DFT results

crystal; symmetry; theory; remark; magnetic moment [μB/atom]
PdAu; I41/amd; r2SCAN; -; 0.0
CaW2Al4; I4/mmm; r2SCAN; -; 0.0
FeNi15Zn4; P4/mmm; r2SCAN; -; 0.5
lisiguangite (BiCuPtS3); -; r²SCAN+rVV10; -; 0.0
CaIr4Si3; P4/mmm; r2SCAN; -; 0.0
MgPd6Tl; No. 225; r2SCAN; -; 0.0
SrCu3Mn4O12; Im-3; r²SCAN+U+rVV10; -; 0.5
CuInAl4S8; No. 160; r2SCAN; -; 0.0
InSCl; No. 14; r²SCAN+rVV10; -; 0.0
MgTiFeRu2Rh3B2; No. 10; r2SCAN; -; 0.0
La2I3Cl3; P-6; r2SCAN; -; 0.0
Er2SiBr2; No. 164; HSE06+D3; 4f moments left out; 0.0